Computed values

reaction Ni(Me-amd)* → Ni(CH3NC(CH3)NCH2)* + H* on Al-terminated Ni2Al3(10-11), Me-amd: N,N'-dimethylacetamidinate by optB88-vdW//rev-vdW-DF2 (remark: this method puts whole depositions too far uphill) → reaction energy relative to isolated adsorbed species, without coadsorbate interactions -0.29 eV
Ge(100)-(2×1) passivated with one Br per dimer atom (two per dimer), etch step (*Ge)2(*GeBr)GeBr + Br(g) → Ge-Br-Ge, with the radical bridging the two atoms whose bond has parted (Br• breaking the Ge-Ge dimer bond), 1.28 nm² cell by rev-vdW-DF2//r2SCAN+rVV10 (remark: not checked against measurements; without the halogen atom's spin-orbit coupling) → reaction energy ΔEr from the isolated reactants to the product -0.94 eV
elementary step Mo(NH₃)I₂* → Mo(NH₂)I₂* + H* on β-Mo₂N(001) (Mo/N termination) by optB88-vdW//rev-vdW-DF2 (remark: this method puts whole depositions too far uphill; the program warned about an electronic state) → reaction energy relative to isolated adsorbed species, without coadsorbate interactions -0.69 eV
the reaction CH2CHCHC* → CHCHCHC* + H* on Ni/Si-terminated NiSi(010) (axes b < a < c) by rev-vdW-DF2 (remark: not checked against measurements; the surface itself rearranges) → reaction energy relative to isolated adsorbed species, without coadsorbate interactions -0.08 eV
the reaction N2O* → NO* + N* on Ir(111) precovered with 7.8 CO per nm², 1.03 nm² cell by r2SCAN+rVV10//rev-vdW-DF2 (remark: not checked against measurements; the layer rearranges into a higher form than its reference, and a lower one may exist) → reaction energy relative to isolated adsorbed species, without coadsorbate interactions -0.95 eV
pristine Cu(111) surface, reaction Cl* + SiH3* → SiH3Cl (ligand's removal by a reducing agent's fragment; following SiH3Cl → SiH3* + Cl*; the grafted Si is bonded to three Cu of the surface), 0.88 nm² cell by r2SCAN+rVV10 (remark: not checked against measurements) → reaction energy to the separated products 1.35 eV, reaction energy ΔE before by-product desorption, products adsorbed 0.62 eV, desorption energy of the gaseous product 0.73 eV
the reaction cyclo[CCHCH(O)CHCH]* → cyclo[CCCHCH(O)CH]* + H* on Rh(100) by r2SCAN+rVV10//rev-vdW-DF2 (remark: not checked against measurements) → reaction energy relative to isolated adsorbed species, without coadsorbate interactions 0.07 eV
pristine Pt(111) surface, reaction Me* → CH2* + H* (ligand's decomposition on a metal; following CH4 → Me* + H), 1.07 nm² cell by RPBE//r2SCAN+rVV10 (remark: not checked against measurements; its electronic state is in doubt) → ΔrE 0.34 eV